{"compound": "MgMo2Ir3", "space_group": "P4/mmm", "method": "r²SCAN", "Fermi-level DOS including spin-orbit effects [per eV per atom]": 0.61}
{"compound": "Hg2CrF2", "space_group": "P4/mbm", "method": "r2SCAN+rVV10", "Fermi-level DOS including spin-orbit effects [per eV per atom]": 0.11}